Computed values

Sr2NiCu3Si2(11-20) surface (P3m1), 6.1 Å film
functional: r²SCAN
density of states within about 0.2 eV of the Fermi level: 0.636 states/eV per atom

CaPtAl, (100)-oriented film, about 7 Å thick, with Sn for the outermost Al
functional: r²SCAN
density of states within about 0.2 eV of the Fermi level: 0.446 states/eV per atom

Zr2NbIn(110) surface (P4/mmm), 9.9 Å film
functional: rMS-RPBEl
density of states within about 0.2 eV of the Fermi level: 1.298 states/eV per atom

TiPdAu2(100) surface (Pmmn), 9.4 Å film
functional: rev-vdW-DF2
density of states within about 0.2 eV of the Fermi level: 0.800 states/eV per atom

CeScSi(001) surface (I4/mmm), 7.8 Å film
functional: WC
density of states within about 0.2 eV of the Fermi level: 3.202 states/eV per atom
spin polarisation near the Fermi level: 71.68 %
largest spin moment on one atom: 0.992 μB

TaSn2 (I4/mcm), (101) surface, 4.3 Å film
functional: MS-PBEl
remark: doubtful: the cells may differ in a second way, such as a distortion that only some of them made, so their differences needn't come from the stated change
density of states within about 0.2 eV of the Fermi level: 0.766 states/eV per atom

Rh4Al (I4/m), (110) surface, 16.9 Å film
functional: HISS
density of states within about 0.2 eV of the Fermi level: 0.495 states/eV per atom

Mg8AuAl2(001) surface (Immm), 14.3 Å film
functional: r2SCAN+rVV10
remark: doubtful
density of states within about 0.2 eV of the Fermi level: 0.376 states/eV per atom